r2SCAN meta-GGA predicts that GdIr3B2 [P6/mmm] has a sizes of spin moments (with spin-orbit coupling, Gd) of 7.17 μB and a net spin moment (with spin-orbit coupling) of 7.33 μB per formula unit.
r2SCAN meta-GGA gives Zr3TiSi4 [Pm] a formation energy of -0.91 eV/atom.
r2SCAN meta-GGA gives Ca2Au5Ga4 [Fmmm] a quadrupole coupling size (Ga) of 29.4 MHz and a highest NQR line (Ga) of 16.1 MHz.
r2SCAN meta-GGA gives NaGa3O2F6 [P-3m1] a mean Bader charge (Na) of 0.92 e, a mean Bader charge (Ga) of 2.09 e, a mean Bader charge (O) of -1.26 e and a mean Bader charge (F) of -0.78 e.
HSE06 hybrid DFT predicts that Ce3TiO7 [Cmcm] has a calculated least direct gap of 0.40 eV.
r2SCAN meta-GGA gives Cu2AgAu [Fm-3m] a colour CIELAB (L*) of 88, a colour CIELAB (a*) of 2, a colour CIELAB (b*) of 12 and a colour CIELAB (C*) of 12.
r2SCAN meta-GGA predicts that EuPd2Al3 [P6/mmm] has an elastic constant (C11) of 158 GPa, an elastic constant (C12) of 67.9 GPa, an elastic constant (C13) of 75.8 GPa, an elastic constant (C33) of 191 GPa and an elastic constant (C44) of 56.2 GPa.
HSE06 hybrid DFT gives ZnTiNb2O8 [P2] a calculated band gap of 4.14 eV.
r2SCAN+U gives Na3Ca2MoO6 [C2/m] an electrons per atom (filled shells, Mo 4d) of 3.5, a band centre from the valence band top (filled shells, Mo 4d) of -4.62 eV, an electrons per atom (filled shells, O 2p) of 5.2 and a band centre from the valence band top (filled shells, O 2p) of -3.07 eV.
r2SCAN meta-GGA predicts that Ti2TaRu [P4/mmm] has a wavelength (dip in reflectance) of 570 nm and a reflectance (dip in reflectance) of 53 %.
r2SCAN+rVV10 gives C6H10CuN2O6S [P-1] an electrons per atom (filled shells, N 2p) of 3.9, a band centre from the valence band top (filled shells, N 2p) of -5.73 eV, an electrons per atom (filled shells, H 1s) of 0.7, a band centre from the valence band top (filled shells, H 1s) of -6.59 eV, an electrons per atom (filled shells, Cu 3d) of 9.3 and a band centre from the valence band top (filled shells, Cu 3d) of -2.13 eV.
r2SCAN meta-GGA gives Y6C2Te3S [C2/m] an electrons per atom (filled shells, Y 4d) of 2.0, an electrons per atom (filled shells, C 2p) of 3.4, a band centre from the Fermi level (filled shells, C 2p) of -2.27 eV, an electrons per atom (filled shells, Te 5s) of 1.6, a band centre from the Fermi level (filled shells, Te 5s) of -12.16 eV and an electrons per atom (filled shells, Te 5p) of 4.6.
r2SCAN meta-GGA predicts that BaNi6As2 [P4/mmm] has a states at the Fermi level of 0.81 per eV per atom.
r2SCAN meta-GGA gives Ir2HfAl [I4/mmm] a bulk modulus of 237 GPa.
r2SCAN shifted to the HSE06 gap predicts that Bi2CuSbS5 [Cmc21] has a refractive index at long wavelengths of 3.48, an electronic permittivity of 12.1, a refractive index at 589 nm of 4.44, a birefringence at long wavelengths of 0.364, a birefringence at 589 nm of 0.850 and an onset of direct absorption at 1 per μm of 1.40 eV.
r2SCAN meta-GGA predicts that Ni5Si [Cm] has a nearest neighbours (Ni–Si) of 2.35 Å and a nearest neighbours (Ni–Ni) of 2.42 Å.
r2SCAN meta-GGA predicts that Mg5Pd4In [P4/mmm] has a formation energy of -0.61 eV/atom.
r2SCAN+rVV10 gives (HCl)2(Br2) [P-1] a volume of 22.9 Å³/atom.
r2SCAN+rVV10 gives BaSr2SnS4 [Imma] a mean Bader charge (Ba) of 1.44 e, a mean Bader charge (Sr) of 1.52 e, a mean Bader charge (Sn) of 1.04 e and a mean Bader charge (S) of -1.38 e.
r2SCAN meta-GGA predicts that the 121Sb Mössbauer spectrum of AgAu7Ga2Sb2 [I4/mmm] has an isomer shift against InSb (Sb) of -2.46 mm/s, a quadrupole coupling (Sb) of 2.83 mm/s, a field gradient Vzz (Sb) of -6.45 ×10²¹ V/m² and a field gradient's asymmetry (Sb) of 0.00.
r2SCAN + spin-orbit coupling predicts that Tl3Mg2PaSe6 [C2/m] has a valence spin splitting of 0.00 meV, a valence spin splitting coefficient α of 0.00 eV Å, a conduction spin splitting of 0.00 meV and a conduction spin splitting coefficient α of 0.00 eV Å.
r2SCAN+rVV10 shifted to the HSE06 gap predicts that In2SiSeS2 [P-1] has a calculated onset above band gap of 0.33 eV, an onset of direct absorption at 10 per μm of 2.34 eV, a direct absorption at 589 nm of 4.7 per μm and an efficiency of an ideal solar cell 0.5 μm thick by direct absorption of 17.7 %.
r2SCAN + spin-orbit coupling predicts that MgCdGe2O6 [C2/c] has a valence spin splitting of 0.00 meV, a valence spin splitting coefficient α of 0.00 eV Å, a conduction spin splitting of 0.00 meV and a conduction spin splitting coefficient α of 0.00 eV Å.
r2SCAN meta-GGA gives In5Ga2Sn5 [C2/m] an absorption of a small sphere in water (400 to 700 nm) of 4.3 μm²/μm³ and an absorption of a small sphere in water (700 to 1350 nm) of 1.1 μm²/μm³.